Computed values

monoanion [WO2(C3H3O4)2(OH)]⁻ in water solution, octahedral, singlet, ligand bound by 3 carboxyl O, protonated at carboxyl O ×2; ligand, in any protonation state: malonate / B3LYP-D4/C-PCM with 12 explicit outer waters / average W–O(carboxyl) bond length 2.163 Å / mean W–oxo bond distance 1.738 Å / mean W–O(hydroxo) distance 1.921 Å / number of solute–outer water hydrogen bonds with the solute as donor 1 / number of hydrogen bonds donated to the solute by outer-shell water molecules 7